Computed values

Q: What does B2GP-PLYP-D3(BJ)//ωB97X-D3(BJ) give for the fragmentation of ZnF into zinc and fluorine atoms in the vapor phase (remark: not checked against measurements)?
A: The bond cleavage energy at 0 K is 2.93 eV.